DFT results

Mg2Al3CrS8 [R-3m, no. 166] by r2SCAN → quadrupole coupling size (Al) 1.11 MHz, highest NQR line (Al) 0.332 MHz, field gradient Vzz (Cr) -0.61 ×10²¹ V/m², field gradient's asymmetry (Cr) 0.00, quadrupole coupling size (Cr) 2.22 MHz, highest NQR line (Cr) 1.11 MHz
SrMgPt2Sn [I-4m2, no. 119] by r2SCAN → quadrupole coupling size (Mg) 2.40 MHz, highest NQR line (Mg) 0.720 MHz
C10H12CuN6S2 [P2_1/c, no. 14] by r²SCAN+rVV10 → quadrupole coupling size (S) 33.9 MHz, highest NQR line (S) 16.9 MHz
CuC8H16S4I [I4, no. 79] by r²SCAN+rVV10 → quadrupole coupling size (S) 37.5 MHz, highest NQR line (S) 20.2 MHz, field gradient Vzz (I) 25.3 ×10²¹ V/m², field gradient's asymmetry (I) 0.00, quadrupole coupling size (I) 421 MHz, highest NQR line (I) 126 MHz
CaMg2Au6 [Immm] by r2SCAN → quadrupole coupling size (Mg) 2.80 MHz, highest NQR line (Mg) 0.803 MHz
AgFeGe2O6 [C2/c, no. 15] by r²SCAN+U → quadrupole coupling size (Ge) 31.6 MHz, highest NQR line (Ge) 5.19 MHz
Pd8Cu2Sb [C2/m, no. 12] by r2SCAN → quadrupole coupling size (Sb) 85.4 MHz, highest NQR line (Sb) 23.4 MHz
Na2Ti(PO4)2 [P-3, no. 147] by r2SCAN → quadrupole coupling size (Ti) 2.31 MHz, highest NQR line (Ti) 0.496 MHz, field gradient Vzz (P) -2.90 ×10²¹ V/m², field gradient's asymmetry (P) 0.00
MnRhCuZn [I-4m2, no. 119] by r2SCAN → quadrupole coupling size (Zn) 2.69 MHz, highest NQR line (Zn) 0.806 MHz
KCaMnBr6 [P-31c, no. 163] by r²SCAN+U+rVV10 → quadrupole coupling size (Ca) 0.672 MHz, highest NQR line (Ca) 0.144 MHz, field gradient Vzz (Mn) -0.57 ×10²¹ V/m², field gradient's asymmetry (Mn) 0.00, quadrupole coupling size (Mn) 4.52 MHz, highest NQR line (Mn) 1.36 MHz
CsKSnF6 [P312, no. 149] by r2SCAN → quadrupole coupling size (K) 3.51 MHz, highest NQR line (K) 1.75 MHz, field gradient Vzz (Sn) 1.79 ×10²¹ V/m², field gradient's asymmetry (Sn) 0.00, field gradient Vzz (F) 10.8 ×10²¹ V/m², field gradient's asymmetry (F) 0.05
HfNb2Pd [P4mm] by r2SCAN → quadrupole coupling size (Pd) 146 MHz, highest NQR line (Pd) 43.7 MHz
La2Ni9Al [Cmmm] by r2SCAN → quadrupole coupling size (Al) 10.1 MHz, highest NQR line (Al) 2.82 MHz
BaV2SiO8 [P-3, no. 147] by r2SCAN → quadrupole coupling size (V) 1.53 MHz, highest NQR line (V) 0.327 MHz, field gradient Vzz (Si) -0.21 ×10²¹ V/m², field gradient's asymmetry (Si) 0.00
Li4CrVTe2O12 [P1, no. 1] by r2SCAN → quadrupole coupling size (V) 3.54 MHz, highest NQR line (V) 0.754 MHz
Ca2EuCu2O4Cl2 [I4/mmm, no. 139] by r²SCAN+U → quadrupole coupling size (Cu) 8.51 MHz, highest NQR line (Cu) 4.27 MHz, field gradient Vzz (O) 7.96 ×10²¹ V/m², field gradient's asymmetry (O) 0.26, quadrupole coupling size (O) 4.93 MHz, highest NQR line (O) 1.46 MHz